Formula & Symmetry & Method & Remark & Relative energy E_rel (reference: Pm ordering) [meV atom⁻¹] \\
\hline
AlGaN2 & Cm & r2SCAN meta-GGA & doubtful: it includes the strain energy of another functional's geometry & -3.952 \\